dried amorphous SiO2, with strained, exposed Si and 1.4 free OH per nm², O atom (bonded to H and O; donating an H bond to O) of intact adsorbed H2O2, coverage 0.69 per nm² / r²SCAN+rVV10 (remark: one small patch, and a learned potential made the glass; the surface is metastable, as it has a lower form) / interatomic distance between bonded O and H atoms 0.99 Å / d(O–O) 1.46 Å / H···A contact length of the donated hydrogen bond (A = O) 1.69 Å / height relative to the topmost heavy atom of the surface before adsorption 0.5 Å